orthorhombic CsCaP3O9 [Pnma, no. 62] by r2SCAN meta-GGA => square root of the a-axis mean-square displacement of Cs at 298 K 0.149 Å, root-mean-square displacement of cesium atoms along b at 298 K 0.160 Å, root-mean-square displacement of cesium along the c axis at 298 K 0.124 Å, square root of the a-axis mean-square displacement of Ca at 298 K 0.095 Å, root-mean-square displacement of calcium atoms along b at 298 K 0.094 Å, root-mean-square displacement of calcium along the c axis at 298 K 0.091 Å